DFT results

NiAs-type MnSe / r2SCAN / largest spin moment on one atom: 4.286 μB
MoAl2 (Fm-3m), on the lattice of Al2Cu / PBE (remark: doubtful) / largest spin moment on one atom: 0.356 μB